DFT results

tetragonal Ge3Pd4SiSr2 [P-4m2] was studied in HSEsol, where its density of states within about 0.4 eV of the Fermi level equals 0.414 states/eV per atom.
A substitutional Cr impurity at the Fe site (CrFe) in filled skutterudite EuFe4P12 (sublattice concentration 1/8) was studied in DFT (PBEsol), where its density of states within about 0.4 eV of the Fermi level equals 0.627 states/eV per atom, its spin polarisation near the Fermi level equals 37.92 %, its net spin moment of the cell equals 15.3 μB and its largest spin moment on one atom equals 6.547 μB.
Within r2SCAN meta-GGA, tetragonal Ag5Cu [P4/mmm] is found to have a density of states within about 0.4 eV of the Fermi level of 0.262 states/eV per atom.
monoclinic As4Ca3Hg2 [C2/m] was studied in vdW-DF3-opt1, where its density of states within about 0.4 eV of the Fermi level equals 0.140 states/eV per atom.
A substitutional P impurity at the As site (PAs) (site 2 of 3) in orthorhombic As4Ca2Ni3Ti [C222] (sublattice concentration 1/12) was studied in r2SCAN meta-GGA, where its density of states within about 0.4 eV of the Fermi level equals 0.452 states/eV per atom.
A neutral Ga-site vacancy (VGa) in tetragonal Ga2Sc3Zn [P4/mmm] (calculated in a cell of 24 atoms) was studied in MS-B86bl, where its density of states within about 0.4 eV of the Fermi level equals 0.649 states/eV per atom.
A substitutional Se impurity at the O site (SeO) in tetragonal CaCuO2 [P4/mmm] (sublattice concentration 1/16) was studied in TM, where its density of states within about 0.4 eV of the Fermi level equals 0.208 states/eV per atom.
Within r2SCAN+rVV10+SOC, a substitutional Nb impurity at the Ti site (NbTi) in monoclinic Ni2Te3Ti [P2_1/m] (sublattice concentration 1/4) is found to have a density of states within about 0.4 eV of the Fermi level of 0.728 states/eV per atom.
Within vdW-DF2, a neutral Ga vacancy (5-fold site) in La2Au4Ga3Sb [P-4m2] (30-atom cell) is found to have a density of states within about 0.4 eV of the Fermi level of 0.534 states/eV per atom.
monoclinic Hf2S3SeTe4Zr2 [Cm] was studied in rev-vdW-DF2, where its density of states within about 0.4 eV of the Fermi level equals 0.308 states/eV per atom and its energy of mixing from HfZrSe2Te2 and HfZrS2Te2 in the P-3m1 structure equals 0.011 meV/atom.
orthorhombic Nb5Si3 [Fmmm] was studied in DFT-LDA, where its density of states within about 0.4 eV of the Fermi level equals 0.436 states/eV per atom.
Within r2SCAN meta-GGA, tetragonal AgIn5Y [P4/mmm] is found to have a density of states within about 0.4 eV of the Fermi level of 0.396 states/eV per atom.
O2V(R) was studied in DFT (PBEsol), where its density of states within about 0.4 eV of the Fermi level equals 0.545 states/eV per atom, its spin polarisation near the Fermi level equals 68.51 % and its largest spin moment on one atom equals 0.860 μB.
Within r2SCAN+D4, a neutral Cu-site vacancy (VCu) (site 1 of 5) in monoclinic AgCu7 [P2/m] (calculated in a cell of 32 atoms) is found to have a density of states within about 0.4 eV of the Fermi level of 0.279 states/eV per atom.
Rh4CuNi3Al4 [Amm2] was studied in N12 (remark: doubtful: it relaxed to a cell whose proportions differ from the given one's by over 8%), where its density of states within about 0.4 eV of the Fermi level equals 0.682 states/eV per atom and its energy of mixing from RhCuAl and RhNiAl in the Fmmm structure equals 3.080 meV/atom.
Within DFT (PBEsol), monoclinic AlGa7N6P2 [Cm] is found to have a density of states within about 0.4 eV of the Fermi level of 0.035 states/eV per atom.
Within r2SCAN+SOC, ZrTa3Nb4 [P4/mmm] is found to have a density of states within about 0.4 eV of the Fermi level of 1.440 states/eV per atom.
Within r2SCAN+D3(BJ)-ATM, a substitutional Sc impurity at the Ti site (Sc_{Ti}) in monoclinic TiV5 [C2/m] (sublattice concentration 1/4) is found to have a density of states within about 0.4 eV of the Fermi level of 1.464 states/eV per atom.
Ge substituting for Si in Ti3SiN2 [P63/mmc] (1 in 8) was studied in HISS, where its density of states within about 0.4 eV of the Fermi level equals 0.272 states/eV per atom.
Within DFT-LDA, Sc substituting for Ca in CaCu3S3 [R-3] (1 in 8) is found to have a density of states within about 0.4 eV of the Fermi level of 0.597 states/eV per atom.
Within BEEF-vdW, cubic HfSb [P2_13] is found to have a density of states within about 0.4 eV of the Fermi level of 0.420 states/eV per atom.
A substitutional Fe impurity at the Ni site (FeNi) in cubic Ga7Ni3 [Im-3m] (sublattice concentration 1/12) was studied in r2SCAN meta-GGA, where its density of states within about 0.4 eV of the Fermi level equals 0.332 states/eV per atom.
Within BEEF-vdW, a substitutional Ta impurity at the Ti site (TaTi) in δ′-NTi2 (sublattice concentration 1/20) is found to have a density of states within about 0.4 eV of the Fermi level of 0.516 states/eV per atom.
The (010) surface of orthorhombic NiGe [Pnma] (5.1 Å film) was studied in DFT-LDA, where its density of states within about 0.4 eV of the Fermi level equals 0.544 states/eV per atom.